compound; space group; system; functional; remark; result; expt.
trigonal Se; P3221; -; PBE+D3(BJ); -; "lattice constant a 4.059 Å; lattice constant c 5.137 Å"; a = 4.366, c = 4.954 Å (gray hexagonal)
zinc selenate (ZnSeO4); P2/c; (001) face, 7.2-Å-thick slab; PBE; doubtful: the cells may differ in a second way, such as a distortion that only some of them made, so their differences needn't come from the stated change; surface energy -0.17 J/m2; -
La5 Sb3; P63/mcm; As substitutional on Sb, 1/12 substitution; PET-OMAD-S (machine-learned potential); -; substitution energy -0.28 eV; -
Li2PNO2; Cmc21; Si substituting for P, 1 in 6; PBEsol; -; "lattice constant a 9.056 Å; lattice constant b 5.408 Å; lattice constant c 4.750 Å; mean distance from the doped site to its 4 nearest neighbours 1.678 Å; change in volume per atom 1.462 %"; -
Ge1 Sb2 Sn1 Te5; Cm; -; PET-OMat-S (machine-learned potential); -; volume 33.7 Å³/atom; -
Pt1 S1 Se3 Sn1; P3m1; Sb substitutional on Se (site 1 of 3), 1/12 substitution; PBE+D3(BJ); -; "lattice constant a 3.818 Å; lattice constant c 10.34 Å; mean distance from the doped site to its 3 nearest neighbours 2.658 Å; change in volume per atom -0.646 %"; -
Ge1 Si1 W1; Cm; -; MACE-MPA-0 (machine-learned potential); without LO-TO splitting; highest zone-center phonon 340 cm-1; -
diiron boride (Fe2B); I4/mcm; (101) face, 8.0-Å-thick slab; r²SCAN; doubtful: it includes the strain energy of another functional's geometry; surface energy 2.63 J/m2; -
lanthanum nickel borocarbide (LaNi2B2C); I4/mmm; (100) face, 5.7-Å-thick slab; SevenNet-0 (machine-learned potential); -; surface energy 1.31 J/m2; -
Ga1 Mg14 Mo1; Amm2; neutral H interstitial, calculated in a cell of 32 atoms; PBEsol; -; largest shift of a host atom 0.066 Å; -
rock-salt NaBr; Fm-3m; (110) surface, 16.7 Å film; PBE; doubtful: it includes the strain energy of another functional's geometry; surface energy 0.25 J/m2; NaBr (Fm-3m): surface energy = 0.178 J/m² ((001) face, extrapolated to 0 K, cleavage or contact angle)
In1 Sb1 Se1 Te2; R3m; two-dimensional crystal, 1-layer-thick film; PBE+D3(BJ); -; cleavage energy 0.45 J/m2; -
Ga4In4AsP3Sb4; P3m1; -; LDA; doubtful: it includes the strain energy of another functional's geometry; energy of mixing from GaInAsSb and GaInPSb in the P3m1 structure 0.122 meV/atom; -
ordered Sn0.25Si0.75; R3m; Ge substitutional on Si (next to 3 Si and 1 Sn), 1/21 substitution; PBEsol; -; "lattice constant a 4.040 Å; lattice constant c 19.88 Å; mean distance from the doped site to its 4 nearest neighbours 2.516 Å; change in volume per atom 0.423 %"; -
BiSbSeTe2; P2/m; -; PBE+D3(BJ); without LO-TO splitting; highest zone-center phonon 168 cm-1; -
(010) Co2 Fe3 Ni1 surface; Cmmm; 17.5-Å-thick slab; PBE; -; magnetic moment 2.07 μB/atom; -